| crystal | symmetry | theory | remark | result |
|---|---|---|---|---|
| Al$_{3}$TaTi$_{6}$ | P2$_{1}$/m, No. 11 | r2SCAN meta-GGA | - | formation energy -0.3 eV/atom |
| TiSiTe6 | C2/m | r2SCAN+rVV10 | - | bulk over shear modulus 1.61; longitudinal sound speed 2.79 km/s; transverse sound speed 1.63 km/s; mean sound speed 1.80 km/s; Debye temperature 174 K; minimum lattice thermal conductivity 0.35 W/(m K) |
| NaPb2IO6 | Fm-3m | r2SCAN meta-GGA | - | electrons per atom (filled shells, Pb 6s) 1.9; band centre from the valence band top (filled shells, Pb 6s) -5.77 eV; electrons per atom (filled shells, Pb 6p) 0.9; band centre from the valence band top (filled shells, Pb 6p) -2.77 eV; electrons per atom (filled shells, I 5p) 1.4; band centre from the valence band top (filled shells, I 5p) -5.73 eV |
| NbTiCP | P$\bar{6}$m2, No. 187 | r2SCAN meta-GGA | - | elastic constant (C11) 370 GPa; elastic constant (C12) 120 GPa; elastic constant (C13) 143 GPa; elastic constant (C33) 416 GPa; elastic constant (C44) 199 GPa |
| C23H14O | P-1 | r2SCAN+rVV10 shifted to the HSE06 gap | - | computed onset above band gap 0.03 eV; onset of direct absorption at 10 per μm 2.52 eV; direct absorption at 589 nm 0.00 per μm; efficiency of an ideal solar cell 0.5 μm thick by direct absorption 12.0 % |
| MoSc$_{12}$C$_{7}$ | R$\bar{3}$, No. 148 | r2SCAN meta-GGA | - | colour CIELAB (L*) 70; colour CIELAB (a*) -1; colour CIELAB (b*) 8; colour CIELAB (C*) 8 |
| Tl2TbBiSe4 | P2/m | r2SCAN+rVV10 | 4f levels left out | computed band gap 0.7 eV |
| O3-NaScO2 | R-3m | r2SCAN meta-GGA | - | bulk modulus 115 GPa |